Computed values

an O vacancy with added F near the interface of monoclinic HfO2(001) on amorphous SiO2, 0.7 Å into the monoclinic HfO2 from interface 1
functional: DFT (r2SCAN)
remark: one site in one model; its rebonding leaves an atom further out short of a bond; not checked against measurements
binding energy (positive if bound) relative to interstitial F 3.4 Å into the monoclinic HfO2 (Fermi level at the CBM of monoclinic HfO2): 2.37 eV